Nb on Hf's site next to S on O's site in monoclinic HfO2 [P21/c] (charge 0, spin 1/2, on the O site with 3 Hf at a mean 2.08 Å, about C1 symmetry, nucleus: Hf with 7 O at 2.04 to 2.25 Å, 3.35 Å from the atom with the most spin) was studied in r2SCAN on HSE06 geometries, where its atomic spin population (Voronoi partitioning) equals 0.007 electrons.

The arsenic–vacancy pair (E center) (As(Ge)–v(Ge)) in Ge (at the measured lattice, charge -2, spin 1/2, about Cs symmetry, nucleus: Ge with 4 Ge at 2.45 to 2.49 Å, 4.32 Å from the atom with the most spin, mean of 2 alike) was studied in DD-PBE0 on HSE06 geometries (remark: probably depends on the cell's size; sensitive to the k-mesh), where its atomic spin population (Voronoi partitioning) equals 0.033 electrons.